DFT results

| compound | symmetry | system | functional | remark | result |
|---|---|---|---|---|---|
| Pt | Fm-3m | close-packed B-type step (triangular microfacet) on the (111) surface, Pt atom coordinated by 7 atoms within 3.32 Å, non-reconstructed (221) vicinal with single-height steps separating terraces of width 8.0 Å | PBEsol | - | outward displacement from the bulk position normal to the vicinal surface -0.18 angstrom; average change from bulk in the lengths of bonds to neighboring atoms -2.5 %; mean energy of the filled d states (EF set to zero) -2.66 eV |
| Ti (10-11) | P63/mmc | 15.6 Å thick slab, relaxed (1×1) surface, cleaved between atomic layers 1.86 Å apart, Ti atom 2.46 Å below the topmost atom | r2SCAN | in r2SCAN the structure is unstable, or nearly so, even before it's strained; r2SCAN probably overstates the clean faces' magnetism | vertical shift from the bulk lattice site (positive towards the vacuum) 0.04 angstrom; in-plane shift Δr∥ from the bulk lattice site 0.02 angstrom; nearest-neighbor Ti-Ti distance 2.789 angstrom; site-resolved magnetic moment 0.00 μB |
| Co | Fm-3m | kink in the A-type step on the (111) surface, Co atom with coordination number 11 (cutoff 2.94 Å) on the unreconstructed (659) vicinal surface, kink spacing 8.6 Å, terrace width 8.1 Å | PBEsol | - | outward displacement from the bulk position normal to the vicinal surface 0.04 angstrom; average change from bulk in the lengths of bonds to neighboring atoms -0.4 %; mean energy of the filled d states (EF set to zero) -2.28 eV; site-resolved magnetic moment 1.66 μB |
| NiAl | Pm-3m | kink in the step along [1-11] on the (110) surface, unreconstructed, from the vicinal (6 5 -2) surface with kinks 8.3 Å apart and terraces 7.7 Å wide, the sort of kink that has 0.5 more Al atoms than the crystal and its terraces would have, for the Al atom with 8 neighbours within 2.98 Å | PBEsol | - | outward displacement from the bulk position normal to the vicinal surface -0.03 angstrom; average change from bulk in the lengths of bonds to neighboring atoms -0.3 % |
| HfB2 (10-10) | P6/mmm | AlB2 prototype, asymmetric slab 16.3 Å thick, relaxed (1×1) cell, interplanar gap at the cut 0.91 Å, Hf and B terminations, B site 2.42 Å beneath the outermost atom of the B-terminated surface | r2SCAN | r2SCAN probably overstates the clean faces' magnetism | vertical shift from the bulk lattice site (positive towards the vacuum) 0.00 angstrom; in-plane shift Δr∥ from the bulk lattice site 0.00 angstrom; QTAIM atomic charge -0.84 e; nearest-neighbor B-B distance 1.809 angstrom |
| Pt2Si | I4/mmm | (001) surface, 17.9 Å slab, relaxed in the 1×1 cell, cut between atomic planes 1.49 Å apart, with Si outermost on one side and Pt on the other, on the side cut with Pt outermost, for the outermost Pt atom | r2SCAN | - | vertical shift from the bulk lattice site (positive towards the vacuum) -0.11 angstrom; in-plane shift Δr∥ from the bulk lattice site 0.00 angstrom; QTAIM atomic charge -0.59 e; minimum Pt-Si distance 2.389 angstrom |
| GaP (111) | F-43m | asymmetric Ga/P-terminated (1×1) slab, 18.9 Å thick, cut across a 2.36 Å interlayer gap and relaxed, top Ga atom of the Ga face | r2SCAN | may depend on the slab's thickness | vertical shift from the bulk lattice site (positive towards the vacuum) -0.04 angstrom; in-plane shift Δr∥ from the bulk lattice site 0.00 angstrom; QTAIM atomic charge 0.66 e; minimum Ga-P distance 2.335 angstrom; site-resolved magnetic moment 0.15 μB |
| NiSi2 | - | open step along [11-2] on the (111) surface, fluorite structure, unreconstructed, terrace ending in a whole Si-Ni-Si layer, one layer high, from the vicinal (597) surface with terraces 13.3 Å wide, lowest-energy edge termination in PBEsol at midway chemical potentials, whose least coordinated atom is Si with 5 neighbours, stoichiometric, for the Ni atom with 6 neighbours within 2.80 Å | PBEsol | - | outward displacement from the bulk position normal to the vicinal surface -0.14 angstrom; average change from bulk in the lengths of bonds to neighboring atoms -2.0 %; mean energy of the filled d states (EF set to zero) -2.93 eV |
| Si2N2O (110) | Cmc21 | sinoite structure, axes c < b < a, 18.7 Å slab, relaxed in the 1×1 cell, cut between atomic planes 1.47 Å apart, with N outermost on both sides, for the outermost N atom | r2SCAN | - | vertical shift from the bulk lattice site (positive towards the vacuum) -0.05 angstrom; in-plane shift Δr∥ from the bulk lattice site 0.10 angstrom; QTAIM atomic charge -2.20 e; minimum N-Si distance 1.598 angstrom |
| ZrO2 (010) | P21/c | baddeleyite structure, a < b < c, β = 99°, 15.7 Å slab, relaxed in the 1×1 cell, cleaved between atomic planes 0.08 Å apart, O-terminated on both sides, for the O atom 1.84 Å below the outermost atom | r2SCAN | may depend on the slab's thickness; the slab may have begun to change phase, so it may depend on the thickness | vertical shift from the bulk lattice site (positive towards the vacuum) 0.79 angstrom; in-plane shift Δr∥ from the bulk lattice site 0.88 angstrom; QTAIM atomic charge -1.38 e; minimum O-Zr distance 2.146 angstrom |
| TiN | Fm-3m | close-packed step with a square microfacet (A-step) on the Ti termination of the (111) surface, unreconstructed single-layer step, vicinal (335) surface, terrace width 9.5 Å, most stable edge termination in PBEsol at mid-range chemical potentials, lowest-coordinated atom N (CN 3), 1.3 excess N atoms per period relative to bulk and terraces, averaged over Ti atoms with CN 3 (cutoff 2.53 Å) | PBEsol | - | outward displacement from the bulk position normal to the vicinal surface -0.16 angstrom; average change from bulk in the lengths of bonds to neighboring atoms -5.2 %; mean energy of the filled d states (EF set to zero) -2.71 eV |